Simulation summary

r2SCAN+rVV10//rev-vdW-DF2 run on the reaction IrCl(CO)* → IrCl* + CO* on Al/Ir-terminated IrAl(110) (remark: this method puts whole depositions too far uphill) finished: ΔrE for separately adsorbed species = -0.02 eV